Simulation summary

Calculations on the (11-20) facet of BeCd2ZnS4 [R3m] (5.8 Å thick layer) with r2SCAN yield an EA of 3.7 eV.
With HSE06, we obtain for Ti3SiO8 [Pm] a cell parameter a of 5.767 angstrom, a b-axis lattice constant of 3.681 angstrom and a cell length c of 8.652 angstrom.
Calculations on a (100) film of ZrMo4 (about 7 Å thick ({210} on the underlying cubic axes), with W for the outermost Mo) with r2SCAN yield a density of states N(E) averaged over approximately EF ± 0.2 eV of 0.809 states/eV per atom.
With optPBE-vdW, we obtain for neutral Hf_Rh in Hf2Ti3Rh [R-3m] (simulation box of 24 atoms) a density of states N(E) averaged over approximately EF ± 0.4 eV of 1.229 states/eV per atom.
With PBEsol, we obtain for Cd substituting for Nb in D022 NbPd3 [I4/mmm] (1 in 9) a substitutional energy of 0.6 eV.
With HSE06, we obtain for Sc2Zn3O6 [R3m] a computed largest gap near EF of 3.765 eV and a computed HOMO-LUMO energy gap ΔEHL of 3.765 eV.
Calculations on the (110) facet of La2AgP2O [C2/m] (4.0 Å thick layer) with PBEsol yield a surface energy γ of 0.9 J m-2.
With r2SCAN+SOC, we obtain for the (010) facet of Sc2Pt2Ga3Al [Cm] (6.3 Å thick layer) a WF of 4.4 eV.